First-principles data

r²SCAN+D4 predicts that triclinic P₁₄S₆ (P1, No. 1) has a net moment of 0.00 μB per atom.

r2SCAN gives orthorhombic CuLiMnS₂ (Fdd2, No. 43) a largest altermagnetic splitting of 0.36 eV and a mean altermagnetic splitting of 0.080 eV.

r2SCAN predicts that the (112) surface of ZrIrP (Imm2) has a surface energy of 1.99 J/m².

r²SCAN+rVV10 predicts that Rb2OsCl6 (I4/mmm) has a largest atomic moment of 1.18 μB, a magnetisation of 0.00 T and a lead of parallel spins over the best other order of -20 meV per magnetic atom.